DFT results

According to PBEsol ΔSCF on r2SCAN+rVV10 geometries, an O atom (bonded to H and C, and to Ti of the surface; donating an H bond to N) of intact adsorbed EtOH on bare, unpassivated (100) TiN (coverage 0.86 per nm²) (remark: its lab check passed, but had no case like this; the hole is probably overscreened in this small cell) has a core-level O 1s binding energy (from the Fermi level, calibrated to one measured line) of 534.12 eV. At the RPBE at r2SCAN's lattice level, a Nb_Zr-H_i pair in monoclinic ZrO2 (space group P21/c, monoclinic) (charge -1, C1 symmetry, local vibrational mode: the 2nd highest of 3) shows a harmonic wavenumber of 1194 cm-1. According to r²SCAN, an O atom (bonded to 3 In and 1 Zn; 3.63 Å from the defect) at interstitial H (charge -1; as a hydroxyl; nearest metals Zn at 2.2 Å, In at 2.6 Å, Zn at 2.9 Å, In at 3.1 Å and In at 3.1 Å) in In-Zn-O in the amorphous phase (In:Zn at. ratio 2:1) (remark: such values missed their lab check; a learned potential made the glass; the structure isn't a minimum in HSE06; it may ionize in a larger cell; metals trap two of the electrons, and in HSE06 such forms are almost never as stable as charge +1; includes a lasting rearrangement of the glass) has a quadrupole coupling C_Q of ¹⁷O of 0.64 MHz and a field-gradient asymmetry η of 0.58. According to RPBE//rev-vdW-DF2, CH3CH2C* → CH3CHC* + H* on the Sc/Si-terminated ScSi(010) surface (lattice constants c < a < b) (remark: the program warned about an electronic state) has an activation barrier from the adsorbed reactant of 0.80 eV. At the r2SCAN-D4//ωB97X-D3(BJ) level, gaseous TiCl(OMe) (name: chloro(methoxo)titanium) (remark: not checked against measurements) shows a vertical ionization energy of 7.34 eV, an adiabatic ionization energy of 7.06 eV, a vertical electron affinity of 0.65 eV, an adiabatic electron affinity of 0.69 eV and an anion vertical detachment energy of 0.72 eV. At the RPBE ΔSCF on r2SCAN+rVV10 geometries level, an F atom (bonded to I; F-I 1.89 Å; one of 4 alike) of gaseous iodine pentafluoride (IF5) (isolated molecule) shows a core-level F 1s binding energy (from the vacuum level, calibrated to one measured line) of 692.62 eV and a core-level F 1s binding-energy shift (relative to F bonded to H in gaseous HF) of -1.69 eV. At the harmonic transition-state theory on optB88-vdW//rev-vdW-DF2 level, MoOCl4(a) → MoCl4(a) + O(a) on the Mo(110) surface with a preadsorbed silicon density of 10.7 atoms/nm² (1.12 nm² cell) (remark: the same calculation in rev-vdW-DF2 missed its lab check on clean surfaces' barriers; may be too fast, as any rise to the separated fragments isn't counted) shows a log10 of the reaction probability per collision from the gas (300 °C) of 0.0. At the optB88-vdW//rev-vdW-DF2 level, TaI4 (space group P-1, triclinic) (remark: not checked against measurements) shows a formation energy (from solid Ta and I₂ gas) of -0.82 eV per atom. According to r2SCAN+rVV10 on rescaled rev-vdW-DF2 geometries, Sn in place of one Mo atom 1.5 Å below the Si-terminated Mo3Si(110) surface (Sn relaxes off the site) (remark: the same calculation in rev-vdW-DF2 missed its lab check on pure metals) has a substitution energy (Sn taken from solid α-Sn, Mo returned to solid Mo) of 1.29 eV and a segregation energy (from the like site 4.1 Å deep, negative if this site is favored) of -1.66 eV. According to scalar-relativistic CCSD(T), a single gas-phase pair of neutral Be and Au atoms (lowest electronic state found, relative to the separate atoms) (remark: not checked against measurements) has an interaction energy (1.6 Å apart) of 0.262 eV and an interaction energy (1.8 Å apart) of -1.513 eV. According to ωB97X-D3(BJ), gaseous Ru(allyl)2(CO)⁻ (doublet, anion of: bis(allyl)(carbonyl)ruthenium) has a Hirshfeld charge on the Ru atom of 0.28 e, a Hirshfeld charge on each allyl ligand of -0.48 e, a Hirshfeld charge on the carbonyl ligand of -0.32 e, a Hirshfeld spin population on the Ru atom of 0.70, a Hirshfeld spin population on each allyl ligand of 0.10 and a Hirshfeld spin population on the carbonyl ligand of 0.09. At the r²SCAN level, the point defect Y_Rh in Rh (space group Fm-3m, cubic) shows a relaxation volume (216-site supercell) of 10.0 Å³, a distance from the defect atom to the nearest Rh atom of 2.76 Å and a Bader charge of the Y defect atom of 1.59 e. At the scalar-relativistic r2SCAN level, an isolated pair of neutral Mn and Xe atoms (lowest electronic state found, spin-unrestricted) shows an expectation value of S² (3.5 Å apart) of 8.78 and an expectation value of S² (3.75 Å apart) of 8.78. According to rev-vdW-DF2, the dissociation of adsorbed BCl2 into adsorbed BCl and Cl on Co(0001) (remark: the saddle has no imaginary mode on a rigid slab; the saddle is mainly another motion than the bond's breaking) has a Cl-B distance in the transition state (breaking bond) of 1.91 Å, a net Bader charge on the adsorbate in the transition state of -0.40 e and a zero-point correction to the forward barrier of -0.01 eV. At the transition-state theory on rev-vdW-DF2//r2SCAN+rVV10 level, the reaction O-H* + SiH2Me2 → O-SiHMe2* + H2 (first ligand exchange) on amorphous SiO2 with 4.1 OH per nm² (1.45 nm² cell) (remark: r2SCAN+rVV10 missed its lab check on barriers; one patch of a glass that a learned potential made) shows a log10 of the rate of crossing the barrier in s⁻¹ (from the gas at 1 Torr, per free site, 100 °C) of -9.5, a log10 of the rate of crossing the barrier in s⁻¹ (from the gas at 1 Torr, per free site, 200 °C) of -7.2, a log10 of the rate of crossing the barrier in s⁻¹ (from the gas at 1 Torr, per free site, 300 °C) of -5.7, a log10 of the rate of crossing the barrier in s⁻¹ (from the gas at 1 Torr, per free site, 400 °C) of -4.6, a log10 of the rate constant of crossing the barrier in s⁻¹ (from the adsorbed state, 100 °C) of -6.1 and a log10 of the rate constant of crossing the barrier in s⁻¹ (from the adsorbed state, 200 °C) of -2.3. According to PBE0-D3(BJ)//ωB97X-D3(BJ), the gas-phase reaction CH3CH2OH + cyclo[OSiH2OSiH2] → CH3CH2OSiH2OSiH2OH (second reactant: a molecular model of a siloxane ring of two Si; surface modeled: silica) (remark: not checked against measurements) has a reaction enthalpy at 298 K of -128.2 kJ/mol. At the ωB97M-V/SMD//B3LYP-D4 with no outer waters level, the aqueous [ReO3(HO2)(H2O2)(H2O)] complex (distorted octahedral, singlet, ligand bound by 1 O and 1 OH, protonated at O ×2 and coordinated O; ligand, in any protonation state: peroxide) shows a Wiberg bond order from Re to the ligand's O of 0.53, a Wiberg bond order from Re to the ligand's OH of 0.14, a lowest Wiberg bond order from Re to oxo of 1.49, a highest Wiberg bond order from Re to oxo of 1.57 and a Wiberg bond order from Re to water of 0.22. According to LDA, w-GaN:Sc with Sc at 41.7% of cation sites (stress-free, one quasi-random Ga28Sc20N48 cell, single domain) (remark: not checked against measurements) has an elastic constant C11 of 278 GPa, an elastic constant C12 of 149 GPa, an elastic constant C13 of 135 GPa, an elastic constant C33 of 196 GPa and an elastic constant C44 of 74 GPa. According to LAK on r2SCAN geometries, an O atom (bonded to 3 In and 1 Ga; 3.43 Å from the defect) at interstitial H (charge -1; as H on metal; nearest metals Ga at 1.7 Å, In at 1.7 Å, Ga at 2.6 Å, In at 2.9 Å and In at 3.4 Å) in In-Ga-O in the amorphous phase (In:Ga at. ratio 3:1) (remark: such values missed their lab check; a learned potential made the glass; usually not the lowest form at this charge; includes a lasting rearrangement of the glass) has a quadrupole coupling C_Q of ¹⁷O of 2.28 MHz. According to HISS, the point defect N_Ga in wurtzite GaN (net spin 1 μB at charge +3 and 0 μB at charge +2) (remark: such values missed their lab check) has a relaxation energy (charge +3, from the geometry of charge +2) of 0.75 eV, a Huang Rhys factor (charge +3, from the geometry of charge +2) of 18, an effective phonon energy (charge +3, along the +3/+2 configuration coordinate) of 37 meV, a relaxation energy (charge +2, from the geometry of charge +3) of 0.78 eV, a Huang Rhys factor (charge +2, from the geometry of charge +3) of 18 and an effective phonon energy (charge +2, along the +3/+2 configuration coordinate) of 38 meV. At the r2SCAN+rVV10 level, Ge-doped non-polar orthorhombic Hf0.5Zr0.5O2 (Pbcn), Ge on 3.12% of cation sites, 1.56% of O sites vacant and uncompensated (stress-free, one quasi-random Zr16Hf15GeO63 cell) shows a mean Bader charge of Ge of 1.39 e, a mean Bader charge of Hf of 2.73 e, a mean Bader charge of Zr of 2.70 e and a mean Bader charge of O of -1.36 e. At the HSE06 on r2SCAN geometries level, an O atom (bonded to 2 Ga and 2 Zn; 3.54 Å from the defect) at an O vacancy holding one H (charge +1; as H on metal; the missing O was bonded to 3 Ga; nearest metals Ga at 1.7 Å, Ga at 1.9 Å, Ga at 2.0 Å, Zn at 3.5 Å and Zn at 3.5 Å) in amorphous In-Ga-Zn-O (In:Ga:Zn = 1:3:2) (remark: such values missed their lab check; a learned potential made the glass; the sign means little, as η is near 1) shows a quadrupole coupling C_Q of ¹⁷O of -3.41 MHz. According to r2SCAN+rVV10, one Ga adatom on free-standing graphene containing a V3 triple vacancy (remark: this method missed its lab check) has a binding energy (at its deepest site, against the free atom, positive if bound) of 5.19 eV, an energy relative to bulk Ga (at its deepest site) of -2.16 eV and an energy relative to an adatom on the pristine sheet (at its deepest site) of -4.20 eV. At the HSE level, the point defect Ni_Si in diamond cubic Si (charge -1, spin 1/2, about Cs symmetry, nucleus: Ni with 4 Si at 2.23 to 2.27 Å, part of the defect and with the most spin) (remark: transition-metal guests' couplings missed their lab check; not the lowest state that a search found; the ground state is unsure; much of the isotropic part may be the PAW potential's error; the orbital term is left out, and may be large) shows an isotropic ⁶¹Ni hyperfine coupling a of 24.1 MHz.